First-principles data

Q: What does DFT-r2SCAN give for TiSi2 [Cmcm] (C49 structure, axes a < c < b, in tension along [001], other stresses relaxed)?
A: The bond length d of the most stretched Si–Si pair at a tensile strain of 12.5% is 2.634 angstrom.

Q: What does DFT-PBEsol give for the clean RuAl(110) surface with an adsorbed Zn_2 cluster (lowest form found, unreacted with the surface) (remark: the same calculation in r2SCAN+rVV10 missed its lab check)?
A: The energy gain per atom on clustering of isolated adatoms (positive if clustering is favorable) is 0.11 eV, the energy cost of splitting off one atom as an isolated adatom is 0.22 eV, the ΔE per atom relative to bulk metal is -0.47 eV and the average binding energy per atom of the supported cluster, free-atom reference (positive = bound) is 2.05 eV.

Q: What does rev-vdW-DF2 give for O-substitutional P in freestanding ML BiOCl (remark: not checked against measurements)?
A: The formation energy when neutral (from black P and O2 gas) is 5.91 eV.

Q: What does HSE06 on r2SCAN+rVV10 geometries give for Ca-Ti co-doped wurtzite AlN with 16.7% Ca and 16.7% Ti on the cation sites ((0001) film at +1% biaxial strain, one quasi-random Al32Ca8Ti8N48 cell, uniform polarization reversal through the layered hexagonal structure)?
A: The theoretical band gap (at the transition state) is 1.50 eV.

Q: What does PBEsol on HSE06 geometries give for the gallium–fluorine complex (Ga_Hf–F_O) in ordered Hf0.5Zr0.5O2 [Pc] (polar orthorhombic phase, Hf and Zr in alternate (001) planes, charge +1, spin 1/2, on the O site with 2 Hf and 1 Zr at a mean 2.11 Å, about C1 symmetry, nucleus: Hf with 7 O at 2.01 to 2.40 Å, 2.4 Å from the atom with the most spin) (remark: a lower, rearranged state exists; the isotropic part lacks core polarization)?
A: The A_iso(¹⁷⁷Hf) is -10.2 MHz and the dipolar ¹⁷⁷Hf hyperfine coupling constant T (A∥ = a_iso + 2T) is -0.48 MHz.

Q: What does DFT-r2SCAN give for an In atom (bonded to 6 O; 3.89 Å from the defect) at an O vacancy (charge 0; the missing O was bonded to 1 In and 3 Zn; nearest metals Zn at 1.5 Å, In at 1.9 Å, Zn at 2.3 Å, Zn at 2.5 Å and Zn at 3.7 Å) in a-InGaZnO (In:Ga:Zn = 2:1:2) (remark: not checked against measurements; a learned potential made the glass; with the core hole its sign may differ)?
A: The initial-state In 1s binding energy relative to the average for indium in the defect-free film is -0.74 eV and the In 1s binding energy shift in the initial-state approximation, relative to the same atom without the defect is -0.20 eV.

Task: estimate the r2SCAN on HSE06 geometries result for the nitrogen–beryllium complex (N_C–Be_C) in diamond (carbon) (charge +1, spin 1, about C3v symmetry, nucleus: C with 4 C at 1.54 to 1.55 Å, 2.43 Å from the atom with the most spin, mean of 6 alike) (remark: in a test radical the isotropic part was over 25% off the all-electron value).
Answer: isotropic HFCC for ¹³C 6.92 MHz and dipolar part of the ¹³C hyperfine interaction, (A∥ − A_iso)/2 2.34 MHz

Q: What does DFT-r2SCAN give for interstitial O near the interface of amorphous HfO2 on amorphous InGaZn4O7 (0.5 Å into the amorphous InGaZn4O7 from interface 1, bonded to 1 Ga + 1 In + 2 Zn at charge 0, bonded to 1 Ga + 1 In + 2 Zn at charge -2, Fermi level at the VBM of amorphous InGaZn4O7, against O2 molecules) (remark: one site in one model; includes a wider rearrangement of the stack; the defect moves or rebonds away from this site; not checked against measurements)?
A: The formation energy of the 0 charge state is 0.33 eV, the formation energy of the -1 charge state is 1.33 eV and the formation energy of the -2 charge state is 2.21 eV.

Task: estimate the DFT-r2SCAN result for thorium diffusion along the Σ=5 (001) twist boundary of face-centred cubic Ir (remark: this method missed its lab check).
Answer: Em of the substitutional Th–Ir vacancy pair along [310] 4.48 eV and Em of the substitutional Th–Ir vacancy pair along [-130] 4.48 eV

Task: estimate the r2SCAN on r2SCAN+rVV10 geometries result for a C atom (in C5H5Mg; bonded to H, 2 C and Mg; one of 5 alike) of the adsorbed product of the step O-H* + MgCp2 → O-Mg(C5H5)* + CpH on hydroxylated wurtzite ZnO(10-10), with 3.0 terminal OH, 3.0 bridging OH and 3.0 H2O per nm² of surface (coverage 0.75 per nm²) (remark: the product may have lower forms).
Answer: atoms-in-molecules (AIM) charge on C in the ground state -0.24 e, QTAIM charge of C in the presence of the core hole, including the hole's charge -1.30 e, change in adsorbate Bader electron population from the ground state to the core-hole state (overestimates electron transfer) 0.11 and range of initial-state C 1s core-level shifts among like atoms (max − min) 0.10 eV

Q: What does RPBE//rev-vdW-DF2 give for the reaction Al(Cp)* → Al* + (Cp)* on Al-terminated Ni2Al3(10-11)?
A: The activation energy (Ea) relative to the adsorbed reactant state is 0.65 eV and the TS energy vs. gas-phase reactant is -0.68 eV.

Task: estimate the RPBE//rev-vdW-DF2 result for N transfer from adsorbed HfNI to the Hf/N-terminated HfN(100) surface to give HfI* and N* (remark: this method puts whole depositions too far uphill).
Answer: reaction energy relative to isolated adsorbed species, without coadsorbate interactions 2.85 eV

Q: What does r2SCAN+rVV10 give for a shorted capacitor of polar (Pca21) Hf0.5Zr0.5O2 (001) between Ti-ended TiN(111) electrodes (8 cation planes thick, ordered alloy, rock-salt TiN strained to fit the film, abrupt single-domain model, polarization counted from cubic fluorite, with La in place of all the outermost cations and 1/2 O removed for each outermost cation at its top interface, polarized away from the top interface, at the interface that the polarization points toward) (remark: not checked against measurements; the film became distorted at an interface; the film reconstructed here)?
A: The distance between the film's outermost cation plane and the first electrode plane is 2.65 angstrom, the buckling of the first electrode layer is 0.17 angstrom, the area-normalized Bader charge of the adjacent half-electrode is 5.89 e/nm², the average net charge on the film's outermost oxygen atoms from Bader analysis is -1.41 e and the maximum protrusion of film oxygen beyond the film's outermost cations is 1.55 angstrom.

Q: What does HSE06-D3(BJ) on r2SCAN+rVV10 geometries give for a bilayer of SnSSe (Se-Sn-S from the bottom) on HfSe2 in AbC AbC stacking (sites lettered from the bottom, anions in capitals, strained to a common lattice) (remark: not checked against measurements)?
A: The electrostatic potential difference (vacuum above minus vacuum below) is -329.9 mV.

Task: estimate the binary-encounter-Bethe (BEB) theory on G0W0 levels//ωB97X-D3(BJ) result for gaseous Rh(Me-amd)(cod) (name: (1,5-cyclooctadiene)(N,N'-dimethylacetamidinato)rhodium) (remark: not checked against measurements).
Answer: rate coefficient for ionization by electron impact (Maxwell–Boltzmann distribution, k_BT_e = 2 eV) 2.7e-15 m³/s, rate coefficient for ionization by electron impact (Maxwell–Boltzmann distribution, k_BT_e = 3 eV) 1.6e-14 m³/s, rate coefficient for ionization by electron impact (Maxwell–Boltzmann distribution, k_BT_e = 5 eV) 8e-14 m³/s and rate coefficient for ionization by electron impact (Maxwell–Boltzmann distribution, k_BT_e = 10 eV) 3.6e-13 m³/s

Q: What does DFT-HSE06 give for the silicon–hafnium complex (Si_Al–Hf_Al) in theta-aluminum(III) oxide (charge -1, spin 1/2, on the Al site with 4 O at a mean 1.77 Å and the Al site with 6 O at a mean 1.93 Å, about Cs symmetry, nucleus: Al with 6 O at 1.78 to 1.98 Å, 3.08 Å from the atom with the most spin, mean of 2 alike) (remark: the isotropic part lacks core polarization)?
A: The isotropic ²⁷Al HFCC is 45.5 MHz and the ²⁷Al anisotropic hyperfine constant b (A∥ = a + 2b) is 1.73 MHz.

Q: What does DFT-HSE06 give for a V_O defect in the vicinity of the interface between Al2O3 and the As-terminated (001) surface of In0.5Ga0.5As (1.8 Å into the amorphous Al2O3 from interface 1, the upper As-terminated (001) face of In0.5Ga0.5As against Al2O3) (remark: one site in one model; one charge is only metastable; the glass itself may hold the carrier; this method missed its lab check)?
A: The defect transition level (0/-1) above EV of In0.5Ga0.5As is 1.23 eV, the defect transition level (0/-2) above EV of In0.5Ga0.5As is 1.06 eV and the defect transition level (-1/-2) above EV of In0.5Ga0.5As is 0.90 eV.

Q: What does DFT-r2SCAN give for an ordered substitutional alloy with Pt occupying 1/16 of the Cu sites in copper [Fm-3m] (neutral Cu15Pt cell of symmetry Im-3m, in tension along [110], other stresses relaxed)?
A: The bond length d of the most stretched Cu–Cu pair at a tensile strain of 0% is 2.513 angstrom, the bond length d of the most stretched Cu–Cu pair at a tensile strain of 1% is 2.545 angstrom, the bond length d of the most stretched Cu–Cu pair at a tensile strain of 2.5% is 2.593 angstrom, the bond length d of the most stretched Cu–Cu pair at a tensile strain of 5% is 2.674 angstrom, the bond length d of the most stretched Cu–Cu pair at a tensile strain of 6.2% is 2.716 angstrom and the bond length d of the most stretched Cu–Cu pair at a tensile strain of 7.5% is 2.758 angstrom.

Q: What does rev-vdW-DF2 with HSE06 band edges give for a substitutional manganese impurity at the gallium site in ordered Ga0.75Al0.25P [P-43m] (an ordered alloy, with the pure elements as reservoirs) (remark: not checked against measurements)?
A: The energy of defect formation with the Fermi level at the gap centre is 1.09 eV and the defect charge state q (EF at midgap) is -1 e.

Q: What does r2SCAN with semicore states give for a Ga atom (bonded to 5 O at 1.84 to 2.23 Å) in amorphous form of Ga2O3 (defect-free, quenched sample 8) (remark: such values missed their lab check; a learned potential made the glass)?
A: The ⁷¹Ga quadrupole coupling constant (C_Q) is 16.9 MHz.

Q: What does r2SCAN on r2SCAN+rVV10 geometries give for an F atom (in C5HF6O2; bonded to C, and to Y of the surface) of reacted hexafluoroacetylacetone (enol) (split into C5HF6O2 (on Y) and H (on O)) on fluorinated bixbyite Y2O3(111), with 3.1 bridging F per nm² (coverage 0.52 per nm²) (remark: other products may be lower)?
A: The atoms-in-molecules (AIM) charge on F in the ground state is -0.67 e, the QTAIM charge of F in the presence of the core hole, including the hole's charge is 0.04 e and the change in adsorbate Bader electron population from the ground state to the core-hole state (overestimates electron transfer) is 0.10.

Q: What does DFT-HSE06 give for a Si atom (bonded to 1 F at 1.57 Å and 3 O at 1.59 to 1.61 Å; bonded to the added F; 3.7 Å into the amorphous SiO2 from the interface) at an O vacancy with added 2 F (charge 0; 5.3 Å into the amorphous SiO2 from the interface) in a stack of a-SiO2/a-InGaZnO4 stack (model 2) (remark: one small model of the interface)?
A: The q_IAO(Si) in the ground state is 1.89 e.

Q: What does B2GP-PLYP-D3(BJ)//ωB97X-D3(BJ) give for the gas-phase dissociative electron attachment e⁻ + Pt(MeCp)HMe2 → Pt(MeCp)HMe⁻ + CH3 (remark: not checked against measurements)?
A: The 0 K thermochemical limit for the reaction is 0.79 eV.

Q: What does r2SCAN on HSE06 geometries give for the vacancy–boron complex (V_C–B_C) in beta-carborundum (3C polytype, charge 0, spin 1/2, about Cs symmetry, nucleus: B with 4 Si at 1.92 to 1.97 Å, part of the defect, 4.62 Å from the atom with the most spin)?
A: The ¹¹B quadrupolar coupling constant CQ is 0.82 MHz and the spin-up minus spin-down electron count in the atom's Voronoi cell is 0.002 electrons.